Computed values

| compound | space group | case | theory | remark | result |
|---|---|---|---|---|---|
| orthorhombic LaTaO4 | - | -2.4% biaxial strain in the (001) plane | GGA-PBE | doubtful | orientationally averaged effective hole mass (harmonic average) 2.432 m_e |
| MgCdZn2S4 | P3m1, trigonal | -3% uniaxial strain along [0001], other dimensions held | GGA-PBE | - | orientationally averaged effective hole mass (harmonic average) 0.531 m_e; energy difference ΔE with respect to the unstrained lattice 7.654 meV/atom; σ_uniaxial (tensile > 0) -3.484 GPa |
| ZnCdSeTe | Pmm2, orthorhombic | +2% uniaxial strain along [010], other dimensions held | GLLB-SC | - | orientationally averaged effective hole mass (harmonic average) 0.224 m_e |
| LaSi2NbO8 | I-4m2, tetragonal | - | r²SCAN | doubtful | orientationally averaged effective hole mass (harmonic average) 1.282 m_e |
| H4MnO2Br2 | C2/m, monoclinic | +3% uniaxial strain along [010], other dimensions held | r2SCAN+rVV10 | not the ground state | orientationally averaged effective hole mass (harmonic average) 1.508 m_e; largest atomic spin magnetic moment 4.544 μB |
| AlB4P5 | Cm, monoclinic | - | GFN1-xTB (tight binding) | - | orientationally averaged effective hole mass (harmonic average) 0.264 m_e |
| SrPbTi2O6 | I4mm, tetragonal | - | GGA-PBE | - | orientationally averaged effective hole mass (harmonic average) 0.918 m_e |
| ZnSO4 | F-43m, cubic | at 3 GPa | GGA-PBEsol | doubtful | orientationally averaged effective hole mass (harmonic average) 7.353 m_e |
| Ta2O5 | Cm | +3% uniaxial strain along [001] | GGA-PBEsol | - | orientationally averaged effective hole mass (harmonic average) 2.323 m_e |
| Pb2TiHfO6 | Amm2 | at 6 GPa | GGA-PBE | - | orientationally averaged effective hole mass (harmonic average) 0.506 m_e |
| Al2CS | P3m1, trigonal | -1.6% biaxial strain in the (11-20) plane | GGA-PBEsol | doubtful | orientationally averaged effective hole mass (harmonic average) 0.532 m_e |
| pre-perovskite PbTiO3 | I4/m, tetragonal | -2.25% biaxial strain in the (110) plane | r²SCAN | doubtful | orientationally averaged effective hole mass (harmonic average) 1.282 m_e |
| WMo3SSe7 | - | nanosheet | GGA-PBE | - | orientationally averaged effective hole mass (harmonic average) 0.581 m_e |
| MgSnO3 | Pnma, orthorhombic | - | GGA-PBE | doubtful | orientationally averaged effective hole mass (harmonic average) 1.919 m_e |
| MgCd5S6 | P31m, trigonal | +3% uniaxial strain along [0001] | GLLB-SC | - | orientationally averaged effective hole mass (harmonic average) 0.546 m_e |
| BiSbO4 | P2_1/c, monoclinic | -4.5% biaxial strain in the (001) plane, other dimensions held | PBE+D3(BJ) | - | orientationally averaged effective hole mass (harmonic average) 1.258 m_e |